Calculated properties

Formula	Space group	Case	Functional	Result
HfZr3O8	#25	-1.2% strain applied along the [001] axis	PET-OMAD-S+D3(BJ) (machine-learned potential)	strain energy E_s 1.411 meV atom⁻¹; uniaxial normal stress (compression negative) -3.704 GPa
Cd3BeS3Se	#160	shear strain of +3% between the [1-100] and [11-20] directions	SevenNet-0 (machine-learned potential)	strain energy E_s 1.476 meV atom⁻¹; shear stress σ_s 0.667 GPa